Crystal; Space group; Functional; ε′(633 nm); Optical dielectric constant (imaginary part, 633 nm)
YScCTe; #164; DFT (r2SCAN); 10; 11